Bi₂MnTiO₆ (space group P2₁, no. 4) was studied in r2SCAN, at 0 K, by one route, where its spontaneous polarization equals 145.5 μC cm⁻².